Mo(cyclo[CCHCHCHCH])Cp adsorbed on Si-terminated Mo3Si(110); optB88-vdW//rev-vdW-DF2 (remark: the same calculation in rev-vdW-DF2 missed its lab check); formation energy relative to Mo(s), CH4(g) and H2(g) 9.72 eV